First-principles data

Task: estimate the DFT (r2SCAN) result for an O atom (bonded to 2 In and 2 Ga; 3.39 Å from the defect) at an O vacancy holding one H (charge +1; as H on metal; the missing O was bonded to 2 In and 1 Ga; nearest metals Ga at 1.9 Å, In at 2.3 Å, In at 2.6 Å, In at 3.2 Å and In at 3.4 Å) in amorphous indium gallium oxide with an atomic In:Ga ratio of 2:1 (remark: not checked against measurements; a learned potential made the glass; without the cell's charged background, about 0.2 eV higher per unit of positive charge; with the core hole its sign may differ).
Answer: initial-state O 1s binding-energy shift (relative to its element's mean in the defect-free film) 0.68 eV and initial-state O 1s binding-energy shift (relative to the same atom without the defect) 0.22 eV

Q: What does DFT (r2SCAN) give for an O atom (bonded to 3 In; 3.08 Å from the defect) at an O vacancy (charge 0; the missing O was bonded to 2 In, 1 Ga and 1 Zn; nearest metals Zn at 1.7 Å, In at 2.1 Å, In at 2.1 Å, Ga at 2.5 Å and In at 3.3 Å) in amorphous oxide with a metal composition of In:Ga:Zn = 1:2:1 (remark: not checked against measurements; a learned potential made the glass; with the core hole its sign may differ)?
A: The initial-state O 1s binding-energy shift (relative to its element's mean in the defect-free film) is -0.42 eV and the initial-state O 1s binding-energy shift (relative to the same atom without the defect) is 0.15 eV.

Q: What does DFT (r2SCAN) give for an O atom (bonded to 3 In; 2.91 Å from the defect) at an O vacancy with one H 2.2 Å away (charge -1; as H on metal; the missing O was bonded to 3 In and 1 Ga; the metals nearest to the vacant site are Ga at 1.6 Å, In at 2.2 Å, In at 2.5 Å, In at 2.5 Å and Ga at 3.4 Å) in amorphous oxide with a metal composition of In:Ga:Zn = 2:1:2 (remark: not checked against measurements; a learned potential made the glass; it may ionize in a larger cell; metals trap two of the electrons, and in HSE06 such forms are almost never as stable as charge +1; without the cell's charged background, about 0.2 eV higher per unit of positive charge; with the core hole its sign may differ)?
A: The initial-state O 1s binding-energy shift (relative to its element's mean in the defect-free film) is -0.31 eV and the initial-state O 1s binding-energy shift (relative to the same atom without the defect) is -0.15 eV.

Q: What does DFT (r2SCAN) give for an O atom (bonded to 3 In and 1 Zn; 3.71 Å from the defect) at an O vacancy holding two H (charge +2; as one H on metal and a hydroxyl; the missing O was bonded to 3 In and 1 Zn; nearest metals In at 2.1 Å, In at 2.3 Å, Zn at 2.3 Å, In at 2.6 Å and Ga at 3.3 Å) in amorphous oxide with a metal composition of In:Ga:Zn = 4:1:1 (remark: not checked against measurements; a learned potential made the glass; without the cell's charged background, about 0.2 eV higher per unit of positive charge; with the core hole its sign may differ)?
A: The initial-state O 1s binding-energy shift (relative to its element's mean in the defect-free film) is 0.55 eV and the initial-state O 1s binding-energy shift (relative to the same atom without the defect) is 0.02 eV.